crystal, case, method, remark, result
amorphous InGaO_x (In/Ga = 1/5), "O atom (bonded to 1 In and 2 Ga at 1.84 to 2.20 Å), defect-free, quenched sample 5", LAK on r²SCAN geometries, such values missed their lab check; a learned potential made the glass, nuclear quadrupole coupling constant C_Q of ¹⁷O 5.93 MHz
amorphous 1:4:1 indium-gallium-zinc oxide, "O atom (bonded to 3 Ga; 3.94 Å from the defect) at an O vacancy holding two H (charge +2; as one H on metal and a hydroxyl; the missing O was bonded to 1 In, 1 Ga and 1 Zn; nearest metals Ga at 2.1 Å, Zn at 2.2 Å, In at 2.7 Å, Ga at 2.8 Å and Zn at 3.1 Å)", HSE06 on r²SCAN geometries, such values missed their lab check; a learned potential made the glass, nuclear quadrupole coupling constant C_Q of ¹⁷O 6.40 MHz
amorphous InGaO_x (In/Ga = 1/1), "O atom (bonded to 2 In and 1 Ga; 3.55 Å from the defect) at an O vacancy holding two H (charge +2; as one H on metal and a hydroxyl; the missing O was bonded to 2 In and 2 Ga; nearest metals Ga at 2.0 Å, In at 2.3 Å, Ga at 2.3 Å, In at 3.0 Å and In at 3.3 Å)", HSE06 on r²SCAN geometries, such values missed their lab check; a learned potential made the glass, nuclear quadrupole coupling constant C_Q of ¹⁷O 6.55 MHz
amorphous GaZnO_x (Ga/Zn = 1/1), "O atom (neighbours Ga at 1.85 Å (which has 4 O), Ga at 2.00 Å (6 O), Zn at 2.04 Å (4 O), Zn at 2.18 Å (3 O); 2.87 Å from the defect) at an O vacancy (charge 0; the missing O was bonded to 1 Ga and 2 Zn; nearest metals Zn at 1.4 Å, Ga at 1.7 Å, Zn at 1.9 Å, Ga at 3.1 Å and Ga at 3.4 Å)", LAK on r²SCAN geometries, "such values missed their lab check; a learned potential made the glass; the sign means little, as η is near 1", nuclear quadrupole coupling constant C_Q of ¹⁷O 2.41 MHz; EFG asymmetry parameter η 0.94